DFT results

At the HSE06 level, the Ar(i) defect in ordered Mg0.125Zn0.875Se (space group No. 216) (alloy with an ordered atomic arrangement) shows a distance between Ar and its nearest neighbor Mg in the 0 charge state of 2.49 angstrom.